Compound  Case  Theory  Remark  Result
bilayer with SnS2 on top of SbI3  -  r²SCAN+rVV10 with HSE06 band edges  this method failed a lab check: barrier for holes  hole barrier from the lower sheet into the upper 0.919 eV
Ir2Si(001) [Pnma] grown on Ba4Sb2O(001) [I4/mmm]  -  r²SCAN+rVV10  this method failed a lab check: work of separation  work of separation 1.58 J/m²
Ba/ZnO(0001)  -  r²SCAN with HSE06 band edges  this method failed its lab check  electron barrier -1.21 eV; hole barrier 3.71 eV
Sn_Ga at the Pt(110)/β-Ga2O3(100) interface  impurity sheet density 1.89×10¹⁴ cm⁻²  r²SCAN  a lone dopant may differ; an idealized interface; this method failed its lab check on Si and Ge  electron barrier 0.53 eV; hole barrier 2.49 eV
Cu(001) in contact with ZnF2(110)  -  r²SCAN+rVV10 with HSE06 band edges  -  electron barrier 1.40 eV
CuAl2(211) [I4/mcm] grown on AlSb(110) [F-43m]  -  r²SCAN+rVV10  -  shortest distance across 2.37 Å; interface dipole -0.18 eV
In4Se3(100) [Pnnm] grown on SrTiO3(100) [Pm-3m]  -  r²SCAN+rVV10  -  work of separation 0.90 J/m²; shortest distance across 2.11 Å; interface dipole 2.04 eV
crystalline Zr3TiN4 on amorphous Al2O3 with 2 O/nm² between them  -  r²SCAN with HSE06 band edges  a learned potential made the glass; doubtful  hole barrier 4.34 eV
Ti3Pd5/AlN(10-10)  -  r²SCAN with HSE06 band edges  this method failed its lab check  electron barrier 2.97 eV; hole barrier 2.64 eV
I-42d ZnSnP2(100) on I-42d ZnGeAs2(100), fit 2  -  r²SCAN+rVV10  not checked against measurements  valence offset (film less substrate) -0.39 eV; conduction offset (film less substrate) 0.30 eV
RhIn on diamond(110)  -  r²SCAN  -  interface energy 4.36 J/m²
In0.5625Ga0.4375As0.875Sb0.125/AlAsSb (Sb content 31.25%) heterojunction, strained to InP (001)  -  HSE06 with spin–orbit coupling  -  electron barrier from the first layer into the second 0.802 eV; hole barrier from the first layer into the second 0.310 eV; theoretical first layer's gap 0.411 eV; theoretical second layer's gap 1.523 eV
Sb(0001) in contact with NiSi2(110)  -  r²SCAN+rVV10  -  work of separation 0.83 J/m²; contact angle 0 degrees; spacing 2.37 Å
GaP(110) [F-43m] grown on TlCl(110) [Pm-3m]  -  r²SCAN+rVV10  -  work of separation 0.66 J/m²; shortest distance across 2.43 Å; interface dipole 1.17 eV
Ga2AsP(112) [P-4m2] [zincblende (110)]/InGaP2(100) [P-4m2] [zincblende (110)] heterojunction, lattice match 4  -  r²SCAN+rVV10 with HSE06 band edges  not checked against measurements  valence offset (film less substrate) 0.18 eV; conduction offset (film less substrate) 0.16 eV
Si0.53125Ge0.34375Sn0.125/Ge heterojunction, strained to Ge (110)  -  HSE06 with spin–orbit coupling  -  electron barrier from the first layer into the second 0.170 eV; hole barrier from the first layer into the second -0.240 eV; theoretical first layer's gap 0.786 eV; theoretical second layer's gap 0.716 eV